Crystal, Case, Theory, Remark, Result
cyclo[C(CH3)(SiH)CHCHCHCH] species on Si-terminated ZrSi2(021) (indexed in the c < a < b cell), -, rev-vdW-DF2, -, q_ads (Bader) -1.16 e; work function change upon adsorption at one adsorbate per 0.92 nm² -0.87 eV; harmonic ν_max of the adsorbate 3109 1/cm
"I2 adsorbed on a MnP-type RhSi(011) slab (axes b < a < c), Si-terminated and precovered with 17.7 F per nm²", surface cell area 1.58 nm², rev-vdW-DF2, "the surface itself rearranges; an adsorbed state may be short-lived; only a state on top of the layer, and a chemisorbed one may have been missed; the layer has a lower arrangement that the search missed; may include a further rebuilding of the surface", q_ads (Bader) 0.26 e; ΔWF on adsorption -0.47 eV; harmonic ν_max of the adsorbate 214 1/cm
N2H4 adsorbed on the Ir(111) surface precovered with 7.8 × 10^14 CO/cm², surface cell area 1.03 nm², rev-vdW-DF2, "the layer rearranges into a higher form than its reference, and a lower one may exist", q_ads (Bader) 0.38 e; ΔWF on adsorption -0.70 eV; harmonic ν_max of the adsorbate 3368 1/cm
CH3C(CH3)N* on Al-terminated NiAl(100), -, rev-vdW-DF2, -, q_ads (Bader) -0.96 e; work function change upon adsorption at one adsorbate per 1.0 nm² -0.83 eV; harmonic ν_max of the adsorbate 3010 1/cm
SiHCl2 on Si-terminated IrSi(011) (cell axes b < a < c) pre-covered with 7.6 Si/nm², surface cell area 1.57 nm², rev-vdW-DF2, a pose with a barely broken bond is lower; an adsorbed state may be short-lived, q_ads (Bader) -0.16 e; ΔWF on adsorption 0.13 eV; harmonic ν_max of the adsorbate 2172 1/cm
CH2CH2OH adsorbed on the Rh(111) surface with 1.9 preadsorbed EtCp ligands per nm², surface cell area 1.57 nm², rev-vdW-DF2, -, q_ads (Bader) -0.18 e; ΔWF on adsorption -0.05 eV; harmonic ν_max of the adsorbate 3442 1/cm
O2 adsorbed on the (10-15) face of ruthenium already covered with 1.8 cyclopentadienyl ligands per square nanometer, surface cell area 1.69 nm², rev-vdW-DF2, "the program warned about an electronic state; an adsorbed state may be short-lived; only a state on top of the layer, and a chemisorbed one may have been missed; it may split as it lands", q_ads (Bader) -0.21 e; ΔWF on adsorption 0.38 eV; harmonic ν_max of the adsorbate 1350 1/cm
SiH2I adsorbed on Si-terminated C54-TiSi2(111) precovered with 3.9 (Cp) per nm², 1.82 nm² cell, rev-vdW-DF2, the layer has a lower arrangement that the search missed, q_ads (Bader) -0.22 e; ΔWF on adsorption 0.11 eV; harmonic ν_max of the adsorbate 2230 1/cm
Ni(CO)4 adsorbed on Ni-terminated δ-Ni2Si(100) (axes b < a < c) precovered with 22.9 Ni per nm², surface cell area 1.05 nm², rev-vdW-DF2, it may split as it lands, q_ads (Bader) -1.20 e; ΔWF on adsorption 0.45 eV; harmonic ν_max of the adsorbate 2056 1/cm
C2H2 adsorbed on bare monoclinic ZrO2(-111), "coverage 0.75 per nm², intact", r²SCAN+rVV10, some Bader basins are ill defined, adsorbate net charge from Bader analysis -0.03 e
acetylacetone (enol) adsorbed on α-cristobalite SiO2(101) with 4.9 Cl per nm², "non-dissociative adsorption, θ = 0.61 nm⁻²", r²SCAN+rVV10, -, adsorbate net charge from Bader analysis 0.00 e; vacuum level shift upon adsorption -0.54 eV
"SiBr2CH3–MoSi2(110) adsorption system (tetragonal substrate, molybdenum/silicon surface termination)", -, rev-vdW-DF2, -, q_ads (Bader) -0.52 e; work function change upon adsorption at one adsorbate per 1.25 nm² -0.01 eV; harmonic ν_max of the adsorbate 3037 1/cm
c-C(CH3)(NCH3)N(CH3)Si/Co(0001), -, rev-vdW-DF2, -, q_ads (Bader) -0.15 e; work function change upon adsorption at one adsorbate per 0.85 nm² -1.31 eV; harmonic ν_max of the adsorbate 3004 1/cm
Ni(CH2CHCH2) adsorbed on Si-terminated NiSi2(111) precovered with 7.8 Si per nm², 1.15 nm² cell, rev-vdW-DF2, the surface itself rearranges, q_ads (Bader) -0.72 e; ΔWF on adsorption -0.26 eV; harmonic ν_max of the adsorbate 3109 1/cm
"HCOOH adsorbed on Cl-terminated Si(111), with one Cl on each top Si atom", "non-dissociative adsorption, θ = 0.87 nm⁻²", r²SCAN+rVV10, -, adsorbate net charge from Bader analysis -0.01 e; vacuum level shift upon adsorption 0.01 eV
"adsorption structure of TiF4 on unterminated cubic TaN(100), distorted", "non-dissociative adsorption, θ = 0.65 nm⁻²", r²SCAN+rVV10, "the thin slab distorts; the surface is metastable, as it has a lower form", "adsorbate net charge from Bader analysis -1.19 e; adsorbate-induced work-function shift, Δφ 0.10 eV; absolute value of the Hirshfeld magnetic moment on the adsorbate 1.17 Bohr magnetons"